| compound | symmetry | system | theory | remark | result |
|---|---|---|---|---|---|
| gaseous AlMe2(CH2SiMe3) | - | name: dimethyl(trimethylsilylmethyl)aluminium | binary-encounter-Bethe (BEB) theory on G0W0 levels//ωB97X-D3(BJ) | not checked against measurements | electron-impact ionization rate coefficient (Maxwellian electrons, kT = 2 eV) 6.5e-16 m³/s; electron-impact ionization rate coefficient (Maxwellian electrons, kT = 3 eV) 5.5e-15 m³/s; electron-impact ionization rate coefficient (Maxwellian electrons, kT = 5 eV) 3.7e-14 m³/s; electron-impact ionization rate coefficient (Maxwellian electrons, kT = 10 eV) 1.9e-13 m³/s |
| SiMe2Cl2 adsorbed on bare monoclinic HfO2(-111) | - | molecularly adsorbed at 0.76 per nm² | rev-vdW-DF2//r2SCAN+rVV10 | not checked against measurements; at best metastable, as a reacted form is lower in r2SCAN+rVV10 | adsorption energy (negative if bound) -0.68 eV |
| CH3C(O)2CHC(O)O* + O* -> CH3C(O)2CC(O)O* + OH* on Rh (100) | - | - | harmonic transition-state theory on r2SCAN+rVV10//rev-vdW-DF2 | the same calculation in rev-vdW-DF2 missed its lab check on barriers | log10 of the forward rate constant in s⁻¹ (200 °C, per site at unit coverages) -5.5; log10 of the forward rate constant in s⁻¹ (300 °C, per site at unit coverages) -2.3; log10 of the forward rate constant in s⁻¹ (400 °C, per site at unit coverages) 0.0; log10 of the backward rate constant in s⁻¹ (300 °C, per site at unit coverages) -1.5 |
| beta-Si3N4 | - | interstitial C atom (C_{i}), charge state -2, free-carrier scattering neglected, defect concentration 1 × 10²⁰ cm⁻³ | HSE06 (partly with r2SCAN force constants) + T-matrix and Boltzmann transport | the same calculation in r2SCAN missed its lab check on dopants that give free carriers; the defect's scattering is probably a little low; this method makes the pure crystal's conductivity far too high | mean phonon-defect scattering rate (2 THz) 1.8 ns⁻¹; mean phonon-defect scattering rate (3 THz) 22 ns⁻¹; mean phonon-defect scattering rate (4 THz) 44 ns⁻¹; mean phonon-defect scattering rate (6 THz) 120 ns⁻¹; mean phonon-defect scattering rate (8 THz) 140 ns⁻¹; mean phonon-defect scattering rate (12 THz) 140 ns⁻¹ |
| thermal ABC-type ALD of NiAl (A = Ni(CO)4, B = Al(CH3)2Cl, C = H2) on Al/Ni-terminated NiAl(110) | - | doses: 10 Pa for 2 s then 100 Pa for 10 s then 100 Pa for 10 s, with 5 s purges | a mean-field microkinetic model on r2SCAN+rVV10//rev-vdW-DF2 (worse than guessing on published processes) | this model missed its lab check; growth from the precursor alone may be false; the model has no sink for the precursor's carbon, so any that stays limits growth; unlimited, CVD-like growth from an endless supply of gas, off the film's composition, with solid C favoured | net Ni growth per cycle (400 °C) 160000 atoms/nm² |
| α-cristobalite SiO2(101) surface with 4.9 single silanol groups per nm² | - | loss peak (mostly the O-H stretch of weakly hydrogen-bonded OH bonded to Si; the highest in wavenumber of 3 such) in the infrared difference spectrum (after less before, reacting groups only, field normal to the surface, 20 cm-1 line width) of the step O-MoOCl3* + H2O → O-MoOCl2(OH)* + HCl (earlier: MoOCl4 binds at O-H and loses Cl as HCl), cell area 1.6 nm² | r2SCAN+rVV10 | such values missed their lab check in r2SCAN+rVV10; the product may have lower forms | harmonic wavenumber 3789 cm-1 |
| OsAl | Pm-3m, #221 | freestanding 0.21-nm-thick (110)-oriented thin film, thickness of 1 atomic plane | r2SCAN | this method missed its lab check on elements' work functions; the relaxation wasn't fully converged; magnetic here, unlike the bulk, perhaps spuriously | work function 4.94 eV |
| otherwise clean Si0.5Ge0.5(001)-2×1, strained to the lattice of Si (−2.0%) | - | reaction SiHCl* → SiH* + Cl* (decomposition of an adsorbed fragment; the group's Cl moves to a surface Si atom that is two bonds from its site) bridging the two atoms of one dimer (Si and Si), 2.36 nm² cell | transition-state theory on r2SCAN+rVV10 | this method missed its lab check on barriers; may be too high, as neighbouring dimers tilt alike at a saddle; one random arrangement of the alloy | log10 of the rate constant of crossing the barrier in s⁻¹ (400 °C) 7.8; log10 of the rate constant of crossing the barrier in s⁻¹ (600 °C) 8.9; log10 of the rate constant of crossing the barrier in s⁻¹ (800 °C) 9.6; log10 of the rate constant of crossing the barrier in s⁻¹ (1000 °C) 10.1 |
| Mo | Im-3m, #229 | ordered Sn-for-Mo substitution (1 per 16 Mo sites), Mo15Sn cell in Pm-3m, no net charge, uniaxial-stress tension in [100], other stress components zero | r2SCAN | - | distance between the Mo-Mo neighbours that the load stretches most (at 12.5% tensile strain) 3.721 Å; distance between the Mo-Mo neighbours that the load stretches most (at 15% tensile strain) 3.829 Å; distance between the Mo-Mo neighbours that the load stretches most (at 17.5% tensile strain) 3.929 Å |
| amorphous ternary oxide containing gallium and zinc in a mole ratio of 2 to 1 | - | O atom (bonded to 3 Ga; 3.34 Å from the defect) at an O vacancy with one H 4.1 Å away (charge -1; as H on metal; the missing O was bonded to 2 Ga and 1 Zn; the metals nearest to the vacant site are Zn at 1.3 Å, Ga at 1.4 Å, Ga at 2.5 Å, Ga at 3.3 Å and Ga at 3.7 Å) | r2SCAN | not checked against measurements; a learned potential made the glass; metals trap two of the electrons; includes a lasting rearrangement of the glass; without the cell's charged background, about 0.2 eV higher per unit of positive charge; with the core hole its sign may differ | initial-state O 1s binding-energy shift (relative to its element's mean in the defect-free film) -0.09 eV; initial-state O 1s binding-energy shift (relative to the same atom without the defect) 0.01 eV |
| 4H-SiC | P63mc | Cl on C's site next to N on C's site, 4H polytype, charge -1, spin 1/2, on the hexagonal site of C and the hexagonal site of C, about C1 symmetry | PBEsol on HSE06 geometries | - | net spin on all the C atoms 0.32 electrons; net spin on all the Cl atoms 0.02 electrons; net spin on all the N atoms 0.00 electrons; net spin on all the Si atoms 0.66 electrons |
| amorphous ternary oxide containing indium and zinc in a mole ratio of 1 to 2 | - | Zn atom (bonded to 4 O; 3.86 Å from the defect) at interstitial H (charge -1; as H on metal; nearest metals Zn at 1.6 Å, In at 2.2 Å, Zn at 2.4 Å, Zn at 3.1 Å and In at 3.3 Å) | LAK on r2SCAN geometries | such values missed their lab check; a learned potential made the glass; usually not the lowest form at this charge | quadrupole coupling C_Q of ⁶⁷Zn -29.1 MHz |
| sphalerite-type GaN with Li and Ta occupying 8.33% and 8.33% of the cation sublattice, respectively | - | unstressed, disorder represented by a single Ga40Li4Ta4N48 quasirandom cell | PBEsol | not checked against measurements | energy relative to the wurtzite phase -19.7 meV per formula unit |
| gaseous SbH2(NEt2)⁻ | - | doublet, anion of: (diethylamido)dihydridoantimony | ωB97X-D3(BJ) | the ion is at best metastable | shortest Sb-H distance (center to ligand) 1.722 Å; longest Sb-H distance (center to ligand) 1.814 Å; Sb-N distance 2.333 Å; H-Sb-H angle 84 degrees; smallest H-Sb-N angle 82 degrees; largest H-Sb-N angle 136 degrees |
| the reaction NiCp(NO)* → Ni(NO)* + (Cp)* on Ni/Si-terminated NiSi(111) precovered with 4.3 I per nm² | - | 1.16 nm² cell | rev-vdW-DF2 | the saddle has no imaginary mode on a rigid slab; the layer rearranges into a higher form than its reference, and a lower one may exist; DFT didn't follow the whole path; the saddle is mainly another motion than the bond's breaking; further bonds break past the saddle | Ni-C distance in the transition state (breaking bond) 2.11 Å; net Bader charge on the adsorbate in the transition state -2.04 e; zero-point correction to the forward barrier -0.03 eV |
| Zn(C2H5)Cl* dissociation into ZnCl* and C2H5* on Ir(111) | - | - | harmonic transition-state theory on rev-vdW-DF2 | this method missed its lab check on barriers; a bond is so stretched that an adsorbate may be little more than its pieces | log10 of the forward rate constant in s⁻¹ (200 °C) 8.2; log10 of the forward rate constant in s⁻¹ (300 °C) 8.7; log10 of the forward rate constant in s⁻¹ (400 °C) 9.1 |
| ZrO2(-111) (monoclinic, clean surface) | - | Si atom (bonded to 2 H and 2 Cl, and to O of the surface) of intact adsorbed SiH2Cl2, at a coverage of 0.75/nm² | HSE06 ΔSCF on r2SCAN+rVV10 geometries | not checked against measurements; at best metastable, as a reacted form is lower | core-level Si 2p3/2 binding-energy shift (relative to Si bonded to 2 H and 2 Cl in gaseous SiH2Cl2) -1.84 eV |
| elementary step Al(CH3CH(CH2)CH3)2* + RuCl4* → Al(CH3CH(CH2)CH3)2Cl* + RuCl3* on RuAl(110) with mixed Al/Ru termination | - | - | r2SCAN+rVV10//rev-vdW-DF2 | the same calculation in rev-vdW-DF2 missed its lab check; the slab's lower magnetic state isn't used | activation barrier from the separately adsorbed reactants 0.81 eV |
| amorphous In-Ga-Zn oxide (In:Ga:Zn = 1:1:2) | - | 90 O atoms, defect-free, quenched sample 8 | r2SCAN | not checked against measurements; a learned potential made the glass | mean initial-state O 1s binding-energy shift (of the 10 bonded to 2 In and 2 Zn, relative to the mean of all) -0.10 eV; mean initial-state O 1s binding-energy shift (of the 5 bonded to 3 In and 1 Zn, relative to the mean of all) -0.17 eV; mean initial-state O 1s binding-energy shift (of the 8 bonded to 1 In, 1 Ga and 1 Zn, relative to the mean of all) -0.22 eV; mean initial-state O 1s binding-energy shift (of the 14 bonded to 1 In, 1 Ga and 2 Zn, relative to the mean of all) 0.21 eV; mean initial-state O 1s binding-energy shift (of the 3 bonded to 1 In and 2 Zn, relative to the mean of all) -0.65 eV; mean initial-state O 1s binding-energy shift (of the 4 bonded to 1 In and 3 Zn, relative to the mean of all) 0.27 eV |
| polar orthorhombic (Pca21) Hf0.5Zr0.5O2 with Sr on 3.12% of the cation sites and compensating vacancies on 1.56% of the O sites | - | (111) film at -2% biaxial strain, one quasi-random Zr16Hf15SrO63 cell, uniform polarization reversal through the tetragonal structure | PBEsol | not checked against measurements; the tetragonal structure is distorted | switching barrier 51.0 meV per formula unit; energy of the reversed state relative to the start, with the dopants left in place 37.6 meV per formula unit; spontaneous polarization (half the charge switched along c) 52.7 μC/cm² |
| the reaction Si3H8* → SiH3SiH2* + SiH3* on Co/Si-terminated CoSi(100) precovered with 1.9 (Cp) per nm² | - | 1.56 nm² cell | optB88-vdW//rev-vdW-DF2 | the same calculation in rev-vdW-DF2 missed its lab check on clean surfaces' barriers; the clean surface's cell may differ in width | energy of the transition state less that on the clean surface, both relative to the gas 0.32 eV |
| bare Ge(100), with buckled dimers (p(2×2)) | - | C atom (bonded to 2 H and 2 C; one of 2 alike) of intact adsorbed BuSH, coverage 0.78 per nm² | HSE06 ΔSCF on r2SCAN+rVV10 geometries | its lab check passed, but had no case like this | core-level C 1s binding energy (from the vacuum level of the adsorbate-free surface, calibrated to one measured line) 289.98 eV |
| wurtzite GaN | P63mc | Ca on Ga's site next to Fe on Ga's site, in its lowest form at each charge | HSE06 | not checked against measurements | change in formation energy at a hydrostatic volume change of -1.5% (charge +1, Fermi level at the valence band top) 211 meV; change in formation energy at a hydrostatic volume change of +1.5% (charge +1, Fermi level at the valence band top) -209 meV; change in formation energy at -2% biaxial strain in the (001) plane (charge +1, Fermi level at the valence band top) 527 meV; change in formation energy at +2% biaxial strain in the (001) plane (charge +1, Fermi level at the valence band top) -524 meV; change in formation energy at -1% strain under uniaxial stress along [100] in the most favourable orientation (charge +1, Fermi level at the valence band top) 127 meV; change in formation energy at +1% strain under uniaxial stress along [100] in the most favourable orientation (charge +1, Fermi level at the valence band top) -78 meV |
| alpha-Al2O3 | R-3c, #167 | C–Mg complex (CAl–MgAl), lowest-energy configuration for each charge state | HSE06 | not checked against measurements | relaxation volume (charge +1, Fermi level at the valence band top) 6.9 Å³; relaxation volume (charge +1, Fermi level at the conduction band bottom) 15.1 Å³ |
| a Ga vacancy near the interface of SiO2 on the polar faces of GaN | - | 3.3 Å into the GaN from interface 1, the Ga face, (0001), of GaN against SiO2, at a site bonded to 4 N | r2SCAN | one site in one model; the same calculation in HSE06 missed its lab check | transition level above valence band of GaN (0/-1) 0.60 eV |
| a Si dangling bond (backed by two N and one O) near the interface of Si2N2O on Si(001) | - | 3.4 Å into the amorphous Si2N2O from interface 2, total charge 0, reaction: Si• + HF → Si-F + H | r2SCAN+rVV10 + transition-state theory with a kT/h prefactor | one path at one site in one model; the released atom ends up bonded, not free; an end point may not be fully relaxed; more than one step, with one saddle converged; not checked against measurements | log10 of the zero-point-corrected reverse rate per second (at 125 °C) -12.7; log10 of the zero-point-corrected reverse rate per second (at 400 °C) -2.0 |
| TiN | Fm-3m, #225 | type A step edge (close-packed, square-microfaceted) on the titanium-terminated (111) face, no reconstruction, monolayer-high | r2SCAN+rVV10 on rescaled PBEsol geometries | this method missed its lab check; a single point with large forces left, so relaxing it would change the energy; run without spin, though a magnetic state lies lower; the unreconstructed terrace may be unstable against steps | step formation energy per length (extrapolated to an isolated step from terraces 4.3 to 12.0 Å wide) -333.4 meV/Å |
| antipolar o-Hf0.5Zr0.5O2 (Pbca) with 12.5% of cation sites occupied by La and 6.25% by W | - | unstressed, disorder represented by a single Hf13Zr13La4W2O64 quasirandom cell | LDA | not checked against measurements | energy relative to the polar Pca21 phase 0.0 meV per formula unit |
| hydroxylated wurtzite ZnO(0001) with a bridging OH density of 5.6 × 10¹⁴ cm⁻² | - | surface Zn atom (bonded to 3 O, and to O of the adsorbate; 1.2 Å below the adsorbate-free surface's top heavy atom) beside the adsorbed product of the step O-InMe(dmp)* + H2O → O-In(OH)(dmp)* + CH4 (earlier: InMe2(dmp) binds at O-H and loses Me as CH4; dmp = 3-dimethylaminopropyl), at a coverage of 0.92/nm² | HSE06 ΔSCF on r2SCAN+rVV10 geometries | its lab check passed, but had no case like this; the slab has an unscreened polarization field; the slab's own field lowers the top's lines by roughly 0.2 eV against the substrate's; its calibration, in a metal, may not carry over; the product may have lower forms | core-level Zn 2p3/2 binding energy (from the vacuum level of the adsorbate-free surface, calibrated to one measured line) 1024.15 eV |
| CoSi2 | Fm-3m, #225 | fluorite, sheared on the (110) plane in the [1-10] direction, all other stresses relaxed to zero | r2SCAN | past the first instability in r2SCAN | shortest Si-Si distance (among the unstrained crystal's neighbours, at the highest stress) 2.3 Å; longest Si-Si distance (among the unstrained crystal's neighbours, at the highest stress) 3.57 Å; shortest Co-Si distance (among the unstrained crystal's neighbours, at the highest stress) 2.34 Å; longest Co-Si distance (among the unstrained crystal's neighbours, at the highest stress) 2.57 Å |
| amorphous In2O3 | - | O atom (neighbours In at 2.11 Å (which has 5 O), In at 2.18 Å (5 O), In at 2.27 Å (6 O), In at 2.27 Å (6 O); 2.71 Å from the defect) at an O vacancy (charge 0; the missing O was bonded to 4 In; nearest metals In at 2.0 Å, In at 2.1 Å, In at 2.3 Å, In at 2.8 Å and In at 3.4 Å), 1 eV broadening, energy scale calibrated to ZnO's measured peak | LAK with a full core hole on r2SCAN geometries | such values missed their lab check; a learned potential made the glass; the structure isn't a minimum in HSE06; it may ionize in a larger cell | onset of the O K-edge absorption (where the cross-section reaches 0.25 Mb) 531.38 eV; centroid of the O K-edge absorption (over 528 to 548 eV) 537.97 eV; peak energy of the O K-edge absorption (1st of 2 peaks) 533.6 eV; peak energy of the O K-edge absorption (2nd of 2 peaks) 539.5 eV |
| a shorted capacitor of polar (Pca21) Hf0.5Zr0.5O2 (111) between Ru(0001) electrodes | - | 6 cation planes thick, ordered alloy, hcp Ru strained to fit the film, abrupt single-domain model, polarization counted from cubic fluorite, with Zn in place of all the outermost cations and 1 O removed for each outermost cation at its top interface, polarized toward the top interface, at the interface that the polarization points away from | r2SCAN+rVV10 | not checked against measurements | distance from the film's outermost cations to the electrode's first plane 2.90 Å; buckling of the electrode's first plane 0.16 Å; Bader charge of the nearer half of the electrode 1.52 e/nm²; mean Bader charge of the film's outermost O -1.24 e; greatest height of the film's O beyond its outermost cations 1.00 Å |